Si: the Si(001) surface with 1 B, 1 Cl and 2 Si added, structure 7a0290 | r²SCAN | energy from the start: -0.25 eV
HfO2: the (−111) surface of monoclinic HfO2 with 2 Cl, 2 F and 2 H added, structure a672a1 | r²SCAN | energy from the start: -3.08 eV